Simulation summary

Compound & Space group & System & Functional & Remark & Result & experiment \\
\hline
dysprosium aluminate(001) & Pnma, orthorhombic & slab thickness = 10.3 Å & DFT (PBEsol) & doubtful & maximum local spin moment 4.837 μ_B & - \\
IrAlF6(10-10) & R-3, rhombohedral & slab thickness = 7.1 Å & r2SCAN+rVV10 & - & E_surf 1.56 J/m2 & - \\
Al6As5Sb & Pm & neutral As vacancy (site 2 of 5), 24-atom cell & r2SCAN+D3(BJ) & doubtful & net spin magnetization integrated over the cell 0.096 μ_B; maximum local spin moment 0.011 μ_B & - \\
CoPtCu2 & I4/mmm, tetragonal & - & DFT (r2SCAN) & - & net magnetic moment μ 0.60 μ_B/atom & - \\
ZrCoCu2(100) & I4/mmm, tetragonal & slab thickness = 5.4 Å & MS0 & doubtful & workfunction 4.10 eV & - \\
SrMg4La5 & P4/mmm, tetragonal & substitutional zirconium impurity at the lanthanum site (Zr_La) (8-fold site), 1 in every 20 substituted & hybrid DFT (HSE06) & - & N(E) within ~0.4 eV of E_F 0.895 states/eV per atom & - \\
Mg4NbRh5(110) & P4/mmm, tetragonal & slab thickness = 8.8 Å & DFT (PBEsol) & - & N(E) within ~0.2 eV of E_F 0.690 states/eV per atom & - \\
IrGe4 & P3121, trigonal & substitutional rhenium impurity at the iridium site (Re_Ir), 1 in every 6 substituted & N12 & - & N(E) within ~0.4 eV of E_F 0.322 states/eV per atom & - \\
ScIrGa2(001) & P21/m, monoclinic & slab thickness = 9.6 Å & DFT (PBEsol) & - & workfunction 3.52 eV & - \\
MgBeSi2P4 & I-4, tetragonal & substitutional cadmium impurity at the magnesium site (Cd_Mg), 1 in every 4 substituted & hybrid DFT (HSE06) & doubtful: it includes the strain energy of another functional's geometry & substitution energy E_sub 0.90 eV & - \\
Ac2SiBr2 & P-3m1, trigonal & sheet, 2-layer slab & r2SCAN+D3(BJ)-ATM & - & CBM depth below vacuum 4.05 eV & - \\
ZrSnS4 & C2/m & - & rVV10 & doubtful: differences from other cells or methods may come from unequal k-meshes, smearings or other settings & average electron effective mass 0.83 m_0 & - \\
LaCoGa6 & P4/mmm, tetragonal & substitutional aluminum impurity at the gallium site (Al_Ga) (next to 2 Co and 3 Ga), 1 in every 24 substituted & r2SCAN+SOC & doubtful: it includes the strain energy of another functional's geometry & substitution energy E_sub -0.19 eV & - \\
InGa6Sb7 & P1 & - & DFT (r2SCAN) & - & theoretical maximum bandgap in the neighbourhood of the Fermi energy 0.274 eV; theoretical HOMO-LUMO gap 0.274 eV & - \\
BeHgS2 & I-42d & - & PBEsol+D3(BJ) & - & average electron effective mass 0.21 m_0 & - \\
Sr2CdGe2OS6 & P-421m, tetragonal & - & hybrid DFT (HSE06) & - & theoretical E_g 3.59 eV & band gap 3.62 eV (tetragonal) \\
FeCo4Ga3 & P4/mmm, tetragonal & substitutional nickel impurity at the iron site (Ni_Fe), 1 in every 4 substituted & DFT (PBEsol) & - & N(E) within ~0.4 eV of E_F 0.627 states/eV per atom; spin polarization near the Fermi level -15.13 %; maximum local spin moment 2.798 μ_B & - \\
MgBi2O6 & P42/mnm & (001) surface, 9.8 Å film & DFT (r2SCAN) & - & E_surf 1.68 J/m2 & - \\
YCuSi & P4/nmm & - & HISS & - & N(E) within ~0.4 eV of E_F 0.225 states/eV per atom & - \\
Pt8ZrSn7 & C2/m, monoclinic & two solute atoms near each other & DFT (r2SCAN) & - & N(E) within ~0.4 eV of E_F 0.349 states/eV per atom & - \\
CaNi4Si2(001) & P42/mnm, tetragonal & slab thickness = 9.0 Å & DFT (PBEsol) & - & theoretical E_g 0.00 eV & - \\
Ba2Pt4InSn(10-10) & P-3m1, trigonal & slab thickness = 8.0 Å & DFT (r2SCAN) & - & workfunction 3.43 eV & - \\
Nb3W5Mo8 & Cmmm, orthorhombic & - & DFT (PBEsol) & - & bulk modulus B 273 GPa & - \\
MoSeTe & Pnnm, orthorhombic & - & HSE06+D3 & - & atomic volume 22.5 Å^3/atom & - \\
La3Al2Tl2Sn2 & Cm & - & optB88-vdW & - & N(E) within ~0.4 eV of E_F 0.393 states/eV per atom & - \\
In3P2As(010) & Cc, monoclinic & slab thickness = 18.9 Å & DFT-LDA & doubtful: it includes the strain energy of another functional's geometry & E_surf 0.71 J/m2 & - \\
Mg5Ag6Al & C2/m & - & hybrid DFT (HSE06) & - & N(E) within ~0.4 eV of E_F 0.232 states/eV per atom & - \\
Ca2CdI6 & P-31m, trigonal & neutral calcium monovacancy (V_Ca), 27-atom supercell, elemental reference states & HSE06+D3(BJ) & doubtful: it includes the strain energy of another functional's geometry & ΔE_f 7.39 eV & - \\
VMoPt4Si6 & Pm & neutral V-on-Pt antisite (site 3 of 4), 24-atom cell & hybrid DFT (HSE06) & - & N(E) within ~0.4 eV of E_F 0.199 states/eV per atom & - \\
KAgF5 & C2/m & (100) surface, 8.5 Å film & DFT (PBEsol) & - & workfunction 8.64 eV & - \\
Ni2SnSb & - & (010) film, about 10 Å thick (on the ordered crystal's own axes), with Au for the outermost Sn & DFT (PBEsol) & - & average nearest-neighbour interatomic distance 2.505 Å; z_max − z_min of the atomic positions 8.938 Å; substituent–host nearest-neighbor distance in the film 2.524 Å & - \\
Cd2HgSTe2 & I-4m2, tetragonal & neutral cadmium on the tellurium site (Cd_Te), supercell of 30 atoms & hybrid DFT (HSE06) & - & theoretical maximum bandgap in the neighbourhood of the Fermi energy 0.605 eV; theoretical HOMO-LUMO gap 0.589 eV & - \\